DFT results

Crystal	Functional	Enthalpy change of the reaction at 298 K [kJ mol⁻¹]
the gas-phase protolysis SiHCl2OCH3 + CH3OH → SiCl2(OCH3)2 + H2	PW6B95-D3(BJ)//ωB97X-D3(BJ)	-104.7